Formula & Space group & System & Functional & Remark & Result \\
\hline
the gas-phase dissociative ionization e⁻ + TaF5(NMe3) → TaF4(NMe3) + F⁺ + 2 e⁻ & - & - & ωB97M-V//ωB97X-D3(BJ) & not checked against measurements & thermochemical onset at 0 K 23.65 eV \\
monoclinic HfO2 & P21/c & In on Hf's site & r2SCAN with HSE06 band edges + a polaron self-interaction correction & a charge may not be stable; this method missed its lab check on levels & no-phonon line energy for electron trapping by the defect in charge state 0 4.83 eV; structural relaxation energy after a defect of charge 0 captures an electron 1.15 eV; average phonon energy for electron capture in charge state 0 49 meV; Huang–Rhys factor S (lower bound, electron capture, q = 0) 23.6; configuration-coordinate crossing-point barrier for electron capture by the 0 charge state 2.95 eV; luminescence band width at 300 K for capture of an electron by the defect with charge 0 0.65 eV \\
dried a-SiO$_{2}$ with strained, exposed Si atoms and 1.4 free OH groups per nm² & - & C atom (bonded to H and 2 C) of intact adsorbed acetylacetone (enol), coverage 0.69 per nm² & r2SCAN ΔSCF on r2SCAN+rVV10 geometries & not checked against measurements; one small patch, and a learned potential made the glass; the surface is metastable, as it has a lower form; at best metastable, as a reacted form is lower & BE(C 1s) − BE(C 1s of C bonded to H and 2 C in Hacac gas) 0.96 eV; initial-state part of the C 1s shift (relative to C bonded to H and 2 C in gaseous Hacac) 1.77 eV; final-state (screening) part of the C 1s shift (relative to C bonded to H and 2 C in gaseous Hacac) -0.81 eV \\
amorphous 4:2:3 indium-gallium-zinc oxide & - & In atom (bonded to 6 O; to 5 O without the defect; 2.05 Å from the defect) at an O vacancy (charge +2; the missing O was bonded to 3 In and 1 Ga; nearest metals In at 2.0 Å, In at 2.4 Å, In at 2.7 Å, Ga at 2.9 Å and In at 3.2 Å) & HSE06 on r2SCAN geometries & such values missed their lab check, which had only other elements; a learned potential made the glass; the sign means little, as η is near 1 & indium-115 quadrupolar coupling C_Q -180 MHz \\
amorphous InGaZnO4 of low density (5.53 g/cm³) & - & O atom (bonded to 3 In and 1 Zn; 2.75 Å from the defect) at an O vacancy holding one H (charge +1; as H on metal; the missing O was bonded to 4 In; nearest metals In at 2.2 Å, In at 2.3 Å, In at 2.5 Å, In at 2.5 Å and Ga at 3.5 Å) & LAK on r2SCAN geometries & such values missed their lab check; a learned potential made the glass & ¹⁷O quadrupole coupling C_Q (eQV_zz/h) -2.49 MHz \\
wurtzite aluminum nitride & P6$_{3}$mc & Ge$_{Al}$, charge -1, no free-carrier scattering, 1e20 defects/cm³, averaged over directions & PBEsol (partly with r2SCAN force constants) + T-matrix and Boltzmann transport & the same calculation in r2SCAN missed its lab check on dopants that give free carriers; the defect's scattering is probably a little low & k$_{L}$ (T = 300 K, boundary scattering length 20 nm) 25.7 W/(m K); k$_{L}$ (T = 300 K, boundary scattering length 100 nm) 48.3 W/(m K); k$_{L}$ (T = 300 K, boundary scattering length 1000 nm) 67.9 W/(m K) \\
gas-phase ion-pair dissociation e⁻ + MoF$_{5}$(NH$_{2}$) → MoF$_{4}$(NH$_{2}$)⁺ + F⁻ + e⁻ & - & - & ωB97M-V//ωB97X-D3(BJ) & not checked against measurements & thermochemical onset at 0 K 9.28 eV \\
gaseous isocyanic acid (HNCO) & - & C atom (bonded to O and N), isolated molecule & HSE06 ΔSCF on r2SCAN+rVV10 geometries & - & vacuum-referenced C 1s core-level binding energy calibrated against one experimental peak 296.12 eV; C 1s XPS peak shift in binding energy, referenced to C with 4 bonded H neighbours in CH$_{4}$ vapour 5.28 eV \\